First-principles data

Task: estimate the B3LYP-D4/C-PCM result for the Si-Si bond of Si(OH)F-Si on an edge of an H-terminated ten-atom silicon cluster (a (100) surface model), oxidized by H2O2 in the presence of F⁻ in water (1 mol dm⁻³ preassociated etchant, 3 further water molecules treated explicitly, oxidation in more than one elementary step) (remark: this method missed its lab check).
Answer: Gibbs free energy at 25 °C of the upper point relative to the lower point (points taken from the ωB97M-V barrier) 41.2 kJ mol⁻¹

Task: estimate the r2SCAN+rVV10 result for an O atom (in C4H10AlO; bonded to C and Al, and to Hf of the surface) of the adsorbed product of the step O-H* + AlMe2(OiPr) → O-AlMe(OiPr)* + CH4 on am-HfO2 with a surface OH concentration of 6.7 per nm² (at a coverage of 0.84/nm²) (remark: one small patch, and a learned potential made the glass; the product may have lower forms).
Answer: interatomic distance between bonded O and C atoms 1.44 Å, interatomic distance between bonded O and Al atoms 1.82 Å, length of the O-Hf bond to the substrate 2.19 Å and z coordinate relative to the highest non-hydrogen atom of the slab without adsorbate -0.9 Å

Q: What does PBE0-D3(BJ)//ωB97X-D3(BJ) give for the entrance-channel complex of the gas-phase Al(C2H5)3 + O → Al(CH3CH)(C2H5)2 + OH abstraction (triplet multiplicity) (remark: not checked against measurements)?
A: The ΔH(298 K) relative to separated reactants is -203.9 kJ mol⁻¹.

Task: estimate the PBEsol on r2SCAN+rVV10 geometries result for a shorted FeCAP made of (111)-oriented Pca21 Hf0.5Zr0.5O2 and Ru(0001) electrodes (6 cation planes thick, ordered alloy, hcp Ru strained to fit the film, abrupt single-domain model, polarization counted from cubic fluorite, with In in place of all the outermost cations and 1/2 O removed for each outermost cation at its top interface, at the bottom electrode) (remark: the same calculation in r2SCAN+rVV10 missed its lab check; includes any change in the interface's bonding).
Answer: electron barrier change ΔΦ_n upon polarization switching (away from the electrode minus toward it) -0.11 eV

Q: What does r2SCAN+rVV10 give for the etch step F(g) → F (on the site's neighbour Si), with the surface's Si-Si parted (the first reaction of F• near the Si-Si back bond of (*Ge)(*Si)(*SiF)SiF; Ge in place of one of the site's Si neighbours) on Si(100)-(2×1), with one F on each dimer atom (1.18 nm² cell)?
A: The dipole change Δμ per cell along the outward surface normal (adsorbed-product state minus starting surface) is -0.14 e Å.

Task: estimate the harmonic transition-state theory on r2SCAN+rVV10//rev-vdW-DF2 result for CH2OH(ads) → CH2(ads) + OH(ads) on HfSi(210) (Si termination, cell axes b < c < a) (remark: the same calculation in rev-vdW-DF2 missed its lab check on barriers).
Answer: log₁₀ of the forward rate constant k_f (s⁻¹) at 200 °C 9.3, log₁₀ of the forward rate constant k_f (s⁻¹) at 300 °C 10.0, log₁₀ of the forward rate constant k_f (s⁻¹) at 400 °C 10.5 and log10 of the reverse rate coefficient in s⁻¹ per surface site at 300 °C, for unit coverages of the reacting species -7.4

Q: What does r2SCAN give for an O atom (bonded to 3 In; 3.18 Å from the defect) at an O vacancy (charge 0; the missing O was bonded to 2 In, 1 Ga and 1 Zn; nearest metals In at 1.7 Å, Ga at 1.8 Å, Zn at 2.2 Å, In at 2.4 Å and In at 3.4 Å) in amorphous phase of In-Ga-Zn-O with 3:2:1 cation stoichiometry (remark: not checked against measurements; a learned potential made the glass; with the core hole its sign may differ)?
A: The initial-state ΔBE(O 1s) vs. the O mean in the defect-free film is 0.04 eV and the ΔE_B(O 1s, initial state) with respect to the same site in the defect-free cell is 0.07 eV.

Q: What does r2SCAN+rVV10 give for wurtzite GaN co-doped with Ca (16.7% of cation sites) and Si (16.7% of cation sites) ((0001) film, +2% biaxial strain, Ga32Ca8Si8N48 SQS cell, homogeneous polarization switching via the h-BN-like structure)?
A: The transition-state volume per cation is 22.83 Å^3, the transition-state c/a ratio is 1.470 and the theoretical E_gap (at the transition state) is 1.6 eV.

Task: estimate the HSE06//r2SCAN+rVV10 result for the reaction HF(g) → HF(surface, split or whole) on reconstructed clean β-Si3N4(0001) surface after adsorption of 6.0 HF molecules per nm² (1.50 nm² supercell) (remark: not checked against measurements; a rebuilt layer, which a real surface needn't reach; its edge-sharing tetrahedra may be unusually reactive).
Answer: integral reaction energy at this coverage, averaged from zero coverage -3.94 eV and mean differential reaction energy over the coverage step from 4.7 per nm² to this coverage -4.20 eV

Task: estimate the HSE06 result for a Si vacancy near the interface of SiO2 on Si(111) (1.5 Å into the Si from interface 2, at a site bonded to 4 Si) (remark: one site in one model; shallow levels aren't counted; includes a wider rearrangement of the stack; the carrier is trapped on other atoms nearby).
Answer: stable charge state q for E_F = E_V (Si) 0.00 e and thermodynamically stable charge state for E_F at the Si CBM -1 e

Q: What does HSE06 give for a Hf atom (bonded to 5 O at 1.93 to 2.28 Å; 2.0 Å from the defect's centre; 1.2 Å into the monoclinic HfO2 from the interface) at an O vacancy (charge 0; 2.5 Å into the monoclinic HfO2 from the interface) in a stack of monoclinic HfO2(001)/amorphous SiO2 stack (remark: one small model of the interface)?
A: The ground-state intrinsic atomic orbital (IAO) charge on the hafnium atom is 1.29 e.

Task: estimate the HSE06 result for a Pt-on-Ti substitution (PtTi) in rutile TiO2 (charge -1, spin 1/2, about D2h symmetry, nucleus: Pt with 6 O at 2.02 to 2.08 Å, part of the defect and with the most spin) (remark: transition-metal guests' couplings missed their lab check; the orbital term is left out, and may be large).
Answer: ¹⁹⁵Pt dipolar hyperfine constant A_dip (A_∥ = A_iso + 2A_dip) 194 MHz

Task: estimate the rev-vdW-DF2 result for *Si3H8 decomposition to *SiH3SiH2 + *SiH3 over the Si-terminated (10-12) facet of NbSi2 already covered by 5.2 I adatoms per nm² (supercell area of 1.53 nm²) (remark: this method missed its lab check on clean surfaces' barriers; the layer rearranges into a higher form than its reference, and a lower one may exist; an adsorbed state may be short-lived; DFT didn't follow the whole path).
Answer: reverse barrier referenced to the products adsorbed separately 1.91 eV

Q: What does PBEsol on HSE06 geometries give for Si on Ga's site next to a vacancy of Ga in zinc-blende GaP in F-43m (charge 0, spin 1, about Cs symmetry, nucleus: P with 3 Ga at 2.33 to 2.35 Å, 3.59 Å from the atom with the most spin) (remark: the isotropic part lacks core polarization; in a test radical the isotropic part was over 25% off the all-electron value)?
A: The isotropic component of the phosphorus-31 hyperfine tensor is 138 MHz and the ³¹P anisotropic hyperfine coupling constant b (A∥ = a + 2b) is 20.4 MHz.

Task: estimate the PBE0-D3(BJ)//ωB97X-D3(BJ) result for the gas-phase protolysis SiH(N(CH3)2)(OCH3)2 + CH3OH → Si(N(CH3)2)(OCH3)3 + H2.
Answer: ΔH_rxn at 298 K -103.0 kJ mol⁻¹

Task: estimate the r2SCAN result for Ru in Fm-3m, no. 225 (uniaxial deformation normal to the (100) planes, Poisson effect suppressed) (remark: run without spin, though a magnetic state lies lower at the highest stress; past the first instability in r2SCAN).
Answer: smallest Christoffel matrix eigenvalue ρv² over all directions at 9% tensile strain 107.4 GPa, smallest Christoffel matrix eigenvalue ρv² over all directions at 12% tensile strain 102.3 GPa and smallest Christoffel matrix eigenvalue ρv² over all directions at 21% tensile strain 40.2 GPa

Q: What does r2SCAN give for In2O3 (Ia-3) doped with niobium to 4.8×10²⁰ cm⁻³ (1.56% of the indium sites) (uncharged dopants in a regular array, each next to 6 oxygen atoms, r2SCAN lattice as before doping, point symmetry 2 at the dopant, SOC ignored) (remark: not checked against measurements)?
A: The electron–dopant scattering potential (rms matrix element × cell volume) for states 0.54 Å⁻¹ apart and 0.99 eV from the band edge is 66 eV Å³.

Q: What does r2SCAN+rVV10 give for the reaction Y-O + HBr → Y-Br + H-O of one molecule with one Y-O bond in amorphous phase of Y2O3 (one representative scissile bond (2.45 Å), attacked Y centre bound to 7 O, leaving-group O bound to 4 Y at 88°, 91° and 141° to the scissile bond) (remark: a learned potential made the glass)?
A: The theoretical E_g (Γ point, unreacted cell without the molecule) is 4.20 eV.

Q: What does r2SCAN give for the niobium carbide NbC in Fm-3m, no. 225 ([111] tensile deformation with full transverse and shear relaxation) (remark: past the first instability in r2SCAN)?
A: The shortest interatomic distance d(Nb–C) at the highest stress for pairs that were neighbours before straining is 2.42 Å and the maximum Nb–C bond length at peak stress (bonds as defined in the unstrained crystal) is 2.42 Å.

Q: What does HSE06 give for the Ga-H pair (Ga_{Al}–H_{i}) in alpha-Al2O3 (lowest-energy structure taken separately for each charge) (remark: not checked against measurements)?
A: The (+/-) CTL above the VBM is 5.34 eV, the shift per unit pressure of the (+1/-1) defect level measured from the valence band edge, E_T − E_V is 6 meV/GPa and the rate of change with pressure of E_C − E_T for the (+1/-1) level is 45 meV/GPa.

Q: What does r2SCAN give for the Ge vacancy at the 90° Shockley partial in Ge in Fd-3m (Burgers vector 1/6⟨112⟩, line along ⟨110⟩, glide plane (111), core structure: glide set, with the single-period reconstruction, one defect per 16.1 Å of line) (remark: this method missed its lab check in Si; may include the metastable core's own relaxation)?
A: The dislocation binding energy for a Fermi level 0.02 eV above the valence band maximum, positive if attractive is 1.95 eV and the dislocation binding energy for a Fermi level 0.25 eV above the valence band maximum, positive if attractive is 1.85 eV.

Q: What does PBEsol on r2SCAN geometries give for an Ir-on-Si substitution (IrSi) in tantalum silicide TaSi2 in P6222, no. 180 (remark: not checked against measurements)?
A: The dissolution energy of Ir with elemental bulk Ir and Si as reference states is 1.10 eV.

Task: estimate the harmonic transition-state theory on optB88-vdW//rev-vdW-DF2 result for the reaction Co(CH3CH(CH2)CH3)(tmeda)Cl* → Co(CH3C(CH2)CH3)(tmeda)Cl* + H* on Al/Co-terminated CoAl(110) (tmeda: tetramethylethylenediamine) (remark: the same calculation in rev-vdW-DF2 missed its lab check on barriers; a bond is so stretched that an adsorbate may be little more than its pieces; the barrier may be far too high, as the path may not begin at the reactant's lowest pose).
Answer: log₁₀ of the forward rate constant k_f (s⁻¹) at 200 °C 4.6, log₁₀ of the forward rate constant k_f (s⁻¹) at 300 °C 6.1, log₁₀ of the forward rate constant k_f (s⁻¹) at 400 °C 7.2 and log10 of the reverse rate coefficient in s⁻¹ per surface site at 300 °C, for unit coverages of the reacting species 5.5

Q: What does PBE0-D3(BJ)/SMD//B3LYP-D4 give for hydrolysis of the Si–O bond in the SiO2 cluster model Si(OH)F2-OSiH3 by H2O in aqueous solution (microsolvated by 2 additional waters, in pure water, associative channel) (remark: this method missed its lab check)?
A: The Gibbs free energy of the reactant complex relative to the separated reactants at 25 °C is 5.9 kJ mol⁻¹, the ΔG_TS1 referenced to the separate reactants (Si–O bond making and H transfer, T = 25 °C) is 55.1 kJ mol⁻¹, the Gibbs free energy of the first intermediate (adduct) relative to the separated reactants at 25 °C is 34.2 kJ mol⁻¹, the relative free energy of the second transition structure (H transfer) at 25 °C, with the sum of the isolated reactants set to zero is 37.9 kJ mol⁻¹, the free energy of intermediate 2 (an adduct) with respect to the isolated reactants at 25 °C is 37.5 kJ mol⁻¹ and the free energy at 25 °C of the third activated complex (cleavage of the Si-O bond) with the separated reactants taken as zero is 45.1 kJ mol⁻¹.